Within DD-PBE0 on HSE06 geometries, a beryllium atom occupying a silicon lattice site paired with a vanadium atom occupying a silicon lattice site in 4H-carborundum (4H polytype, charge -2, spin 1/2, on the hexagonal site of Si and the quasi-cubic site of Si, about Cs symmetry, nucleus: C with 3 Si at 1.86 to 1.87 Å and 1 V at 2.09 Å, 2.09 Å from the atom with the most spin) is found to have an isotropic ¹³C hyperfine coupling a of -18.6 MHz, an axial ¹³C hyperfine coupling b (A∥ = a + 2b) of -0.95 MHz and a net spin on the atom (in its Voronoi cell) of 0.004 electrons.
Within PBEsol on HSE06 geometries, substitutional nickel (NiC) in C (carbon) in Fd-3m, No. 227 (charge +1, spin 1/2, about C2v symmetry, nucleus: C with 4 C at 1.47 to 1.55 Å, 2.59 Å from the atom with the most spin, mean of 2 alike) is found to have an isotropic ¹³C hyperfine coupling a of -2.20 MHz, an axial ¹³C hyperfine coupling b (A∥ = a + 2b) of 2.47 MHz and a net spin on the atom (in its Voronoi cell) of 0.018 electrons.